ωB97M-V/SMD//B3LYP-D4 gives the aqueous cleavage of the Si-O bond of Si(CH3)2(OH)-OSiH3 (a cluster model of a low-k organosilicate) by H3PO4 with H3O⁺ (3 further explicit waters, etchant at 1 mol/L, its parts already together, direct path with no adduct) (remark: this method missed its lab check) an Eel(reactant complex) − Eel(separated reactants) of -49.0 kJ mol⁻¹, an electronic energy of the transition state relative to the separated reactants (Si-O forms, Si-O breaks and 2 H transfers) of 17.9 kJ/mol and an electronic energy of the product complex relative to the isolated reactants of -44.7 kJ mol⁻¹.

RPBE//rev-vdW-DF2 gives the reaction CH3CH2I* → C2H5* + I* on Ru(0001) precovered with 3.1 Me-amd per nm² (1.59 nm² cell, Me-amd: N,N'-dimethylacetamidinate) an Ea,rev (from separately adsorbed products) of 1.46 eV.

G0W0 from r2SCAN + r2SCAN relaxation energies predicts that interstitial P in MgZnO2 in Pmc21 (an ordered alloy) (remark: a lower state may be missing; a charge may not be stable; the host's gap may be too narrow; not converged with the cell's size; not checked against measurements) has a (0/-) defect level above the top of the valence band of 4.39 eV.

PW6B95-D3(BJ)//ωB97X-D3(BJ) gives the reactant complex of the gas-phase protolysis Ga(C2H5)3 + CH3SH → Ga(C2H5)2(CH3S) + C2H6 (singlet) (remark: not checked against measurements) a relative enthalpy at 298 K (vs. separated reactants) of -45.7 kJ mol⁻¹.

ωB97X-D3(BJ) gives the transition state for conversion of TiF4 and CH3SH into Ti(CH3S)F3 and HF by homogeneous vapor-phase protonolysis (singlet-state reaction) a bond-breaking Ti···F distance of 2.08 angstrom, a Mayer bond order for the Ti-F bond being cleaved of 0.44, a bond-breaking H···S distance of 1.63 angstrom, a Mayer bond order for the H-S bond being cleaved of 0.49, a distance between the Ti and S atoms of the bond being made of 2.44 angstrom and a Mayer's bond order for the nascent titanium-sulfur bond of 0.81.

CCSD(T)//ωB97X-D3(BJ) predicts that the gas-phase silylation MoO2I2 + Si2Cl6 → MoO2(SiCl3)I + SiCl3I (remark: not checked against measurements; a species has a lower, rearranged form) has a molar reaction enthalpy ΔrH at T = 298 K of 49.9 kJ mol⁻¹.

DD-r2SCAN gives Au on Si's site next to interstitial vanadium (V, which isn't a vacancy) in diamond cubic Si in Fd-3m (net spin 2 μB at charge 0 and 3 μB at charge -1) (remark: other motions may carry the capture; such barriers missed their lab check, and real ones can be far lower) an Eb (Marcus), hole capture, q = -1 of 1.26 eV.

optB88-vdW//rev-vdW-DF2 gives AlH(CH3)2(ads) on (Al,Sc)-terminated Al3Sc(111) with Br preadsorbed at 8.6 nm⁻² (surface cell area 1.16 nm²) (remark: the same calculation in rev-vdW-DF2 missed its lab check on clean surfaces; an adsorbed state may be short-lived; it binds differently on the clean surface) an E_ads − E_ads(clean surface), positive if weaker of 0.72 eV.

PBEsol ΔSCF on r2SCAN+rVV10 geometries gives a C atom (in C4H12N2Zr; bonded to 3 H and N; one of 4 alike) of the adsorbed product of the step O-H* + O-Zr(NMe2)3* → (O)2Zr(NMe2)2* + HNMe2 (earlier: Zr(NMe2)4 binds at O-H and loses NMe2 as HNMe2) on amorphous InGaZnO4 with 6.9 OH per nm² (coverage 0.86 per nm²) (remark: its lab check passed, but had no case like this; one small patch, and a learned potential made the glass; the surface is metastable, as it has a lower form; the product may have lower forms) a C 1s binding energy (referenced to the vacuum level of the adsorbate-free surface, calibrated to one measured line) of 290.01 eV.

PBEsol predicts that Pca21 ZrO2 with Se replacing 6.25% of the anions (uniform P → −P switching, O through the cation planes via Pbcm, unstressed Zr32O60Se4 cell) (remark: the same calculation in r2SCAN+rVV10 missed its lab check; real films switch at far lower fields) has an Ec (intrinsic, max. path slope, forward) of 11.3 MV/cm and an intrinsic coercive field from the maximum slope of the switching path, backward of 11.4 MV/cm.

transition-state theory on r2SCAN+rVV10 predicts that an isolated Ti adatom on a 1T-ZrS2 monolayer (remark: this method missed its lab check on barriers; may depend on the cell and k-mesh) has a hopping rate per path in the easiest direction at 25 °C of 3.8e-07 s⁻¹, a hopping rate per path in the easiest direction at 100 °C of 0.0028 s⁻¹, a hopping rate per path in the easiest direction at 250 °C of 73 s⁻¹ and a hopping rate per path in the easiest direction at 400 °C of 20000 s⁻¹.

TASK gives C on O's site with added H near the interface of amorphous Al2O3 on β-Ga2O3(-201) (0.8 Å deep, β-Ga2O3 side of interface 1) (remark: one site in one model; the passivant doesn't stay bonded at the defect; the same calculation in HSE06 missed its lab check) a defect transition energy (+1/-1) measured upward from the top of the β-Ga2O3 valence band of 1.76 eV.